First-principles data

Calculations on an ordered monolayer of the amine C8H19N (R-NH2 → RNH2*, R = octyl) on bare Rh(111) with rev-vdW-DF2 (remark: not checked against measurements; a small difference, which magnifies errors) yield a reaction energy per additional molecule as coverage goes from 4.02 to 4.60 nm⁻² (negative if favourable) of -0.7 eV and a reaction energy per additional molecule as coverage goes from 4.60 to 5.36 nm⁻² (negative if favourable) of -1.2 eV.
With BEEF-vdW on rev-vdW-DF2 geometries, we obtain for an ordered monolayer of the sulfonic acid C10H5F17O3S (R-SO3H → RSO3* + ½ H2, R = 1H,1H,2H,2H-perfluorodecyl) on pristine (111) facet of Pt (remark: not checked against measurements; a small difference, which magnifies errors) a reaction energy per additional molecule as coverage goes from 2.50 to 3.00 nm⁻² (negative if favourable) of -0.6 eV.
Calculations on an ordered monolayer of the thiol C12H23F3S (R-SH → RS* + H*, R = 12,12,12-trifluorododecyl, H* on a surface anion) on bare rutile TiO2(110) with optB88-vdW on rev-vdW-DF2 geometries (remark: not checked against measurements; sensitive to the slab's thickness; a small difference, which magnifies errors) yield a reaction energy per additional molecule as coverage goes from 2.61 to 3.49 nm⁻² (negative if favourable) of -1.7 eV.
With optB88-vdW on rev-vdW-DF2 geometries, we obtain for an ordered monolayer of the alcohol C10H5F17O (R-OH → RO* + H*, R = 1H,1H,2H,2H-perfluorodecyl, H* on a surface anion) on bare AlN(10-10) (remark: not checked against measurements; a small difference, which magnifies errors) a reaction energy per additional molecule as coverage goes from 2.16 to 2.59 nm⁻² (negative if favourable) of -4.3 eV and a reaction energy per additional molecule as coverage goes from 2.59 to 3.24 nm⁻² (negative if favourable) of -4.0 eV.
Calculations on an ordered monolayer of the thiol C18H38S (R-SH → RS* + H*, R = octadecyl, H* on a surface anion) on bare tetragonal SrTiO3(001), SrO-ended with BEEF-vdW on rev-vdW-DF2 geometries (remark: not checked against measurements; a small difference, which magnifies errors; at one density or more, protons moved, so the layer isn't quite the equation's product) yield a reaction energy per additional molecule as coverage goes from 3.30 to 4.95 nm⁻² (negative if favourable) of -1.6 eV.
With r2SCAN+rVV10 on rev-vdW-DF2 geometries, we obtain for an ordered monolayer of the alkyne C12H5F17 (R-C≡CH → RCC* + ½ H2, R = 1H,1H,2H,2H-perfluorodecyl) on pristine (0001) facet of Ru (remark: not checked against measurements; a small difference, which magnifies errors) a reaction energy per additional molecule as coverage goes from 2.27 to 2.65 nm⁻² (negative if favourable) of -4.5 eV and a reaction energy per additional molecule as coverage goes from 2.65 to 3.17 nm⁻² (negative if favourable) of -3.3 eV.